Task: estimate the RPBE//rev-vdW-DF2 result for the reaction Mo(Cp)* + H* → Mo* + CpH* on Mo/N-terminated β-Mo2N(001) (remark: this method puts whole depositions too far uphill).
Answer: reaction energy with each species adsorbed separately 1.37 eV

Q: What does LAK on r²SCAN geometries give for an O atom (bonded to 2 In, 1 Ga and 1 Zn; 2.53 Å from the defect) at interstitial H (charge +1; as a hydroxyl; nearest metals In at 2.5 Å, In at 2.6 Å, Ga at 2.6 Å, Zn at 2.7 Å and In at 2.7 Å) in amorphous InGaZnO_x (In/Ga/Zn molar ratio 2/1/3) (remark: such values missed their lab check; a learned potential made the glass)?
A: The ¹⁷O QCC (C_Q) is 2.35 MHz.

Q: What does r²SCAN on HSE06 geometries give for the La_Hf–F_O complex in o-HfO2 [No. 29] (charge +1, spin 1/2, on the O site with 3 Hf at a mean 2.10 Å, about C1 symmetry, nucleus: La with 7 O at 2.29 to 2.97 Å and 1 F at 2.46 Å, part of the defect, 2.31 Å from the atom with the most spin) (remark: a lower, rearranged state exists; the electron may be partly the host's own; the isotropic part lacks core polarization)?
A: The ¹³⁹La Fermi contact hyperfine coupling is 116 MHz and the anisotropic ¹³⁹La hyperfine coupling constant b (A∥ = a + 2b) is 52.8 MHz.

Task: estimate the B3LYP-D4/C-PCM with no outer waters result for aqueous [Mn(C5H7O2)(OH)(H2O)2] (distorted trigonal bipyramidal, sextet, ligand bound by 2 carbonyl O; ligand, in any protonation state: acetylacetonate).
Answer: maximum harmonic vibrational wavenumber 3834 cm-1

Q: What does HSE06 ΔSCF on r²SCAN+rVV10 geometries give for a C atom (bonded to 3 H and C) of intact adsorbed EtSH on buckled-dimer Si0.5Ge0.5(100)p(2×2) surface without adsorbates (coverage = 0.82/nm2) (remark: its lab check passed, but had no case like this; one random arrangement of the alloy)?
A: The BE(C 1s) relative to E_vac of the surface prior to adsorption (single-line experimental calibration) is 290.41 eV.

Task: estimate the rev-vdW-DF2 result for atomic N on CO-precovered Ir(111) (7.8 CO/nm²) (supercell area of 1.03 nm²).
Answer: net Bader charge of the adsorbate -0.74 e, change in work function due to adsorption -0.01 eV and highest adsorbate normal-mode frequency (harmonic approximation) 553 cm-1

Q: What does LAK on r²SCAN geometries give for an O atom (bonded to 1 In, 2 Ga and 1 Zn; 2.83 Å from the defect) at an O vacancy holding two H (charge 0; as two H on metals; the missing O was bonded to 2 Ga and 1 Zn; nearest metals Ga at 1.8 Å, Ga at 1.9 Å, Zn at 2.5 Å, Ga at 2.6 Å and Zn at 3.2 Å) in amorphous InGaZnO_x (In/Ga/Zn molar ratio 1/3/6) (remark: such values missed their lab check; a learned potential made the glass; the sign means little, as η is near 1)?
A: The ¹⁷O QCC (C_Q) is -3.94 MHz.

Q: What does r²SCAN ΔSCF give for a Ta atom (bonded to 1 O at 2.02 Å and 5 N at 2.06 to 2.22 Å; bonded to the added O; 2.3 Å into the electrode from the electrode's outer plane) at interstitial O (3.4 Å into the electrode from the electrode's outer plane) in a stack of monoclinic HfO2(001) between TaN(001) electrodes (remark: atoms' shifts narrowly missed their lab check; one small model of the interface; the stack has a lower, rebuilt form; includes a wider rearrangement of the stack)?
A: The shift in Ta 4f core-electron binding energy (CEBE) on going from TaF5 gas (vacuum-level zero) to the solid (Fermi-level zero) is -11.45 eV and the Ta 4f binding energy shift with respect to the average peak position within the electrode without the defect is 0.50 eV.